1. InGaZnO4 with an amorphous structure, Ga atom (bonded to 4 O; 3.84 Å from the defect) at an O vacancy holding one H (charge -1; as H on metal; the missing O was bonded to 3 In and 1 Zn; nearest metals Zn at 1.6 Å, In at 2.0 Å, In at 2.3 Å, In at 2.5 Å and Ga at 3.6 Å): r²SCAN (remark: not checked against measurements; a learned potential made the glass; metals trap two of the electrons, and in HSE06 such forms are almost never as stable as charge +1; without the cell's charged background, about 0.2 eV higher per unit of positive charge; with the core hole its sign may differ) Ga 1s binding energy shift in the initial-state approximation, relative to the Ga mean in the pristine film 0.17 eV, Ga 1s BE shift (initial state only, same atom, defective minus pristine) 0.01 eV